Computed values

Crystal  Space group  System  Theory  Mean nearest-neighbour distance [Å]  Distance between the top and bottom atomic planes of the slab [Å]  Minimum distance between any two atoms [Å]
Ta2NbSi6  C222  (001) surface, 6.6 Å film  DFT-PBE  2.615  4.562  2.560